We ran r2SCAN meta-GGA on HfTiMoRh (space group F4̄3m, #216) and found that its wavelength (dip in reflectance) is 560 nm and its reflectance (dip in reflectance) is 53 %.

When Ag₂HgSnSe₃S (space group Cm, #8) is calculated with r2SCAN+rVV10, the distance to the next valence band is 0.00 eV.

When TlH₂PO₃Se (space group Cm, #8) is calculated with r2SCAN meta-GGA, the hole mass (along b) is 0.49 m_e, the hole mass (at 20° from a) is 2.2 m_e and the hole mass (at 20° from the normal to the ab plane) is 9.2 m_e.

We ran r2SCAN meta-GGA on LaScNi₂Sn₂ (space group P3̄m1, #164) and found that its interband ε2 (3 eV) is 11 and its interband ε2 (5 eV) is 8.9.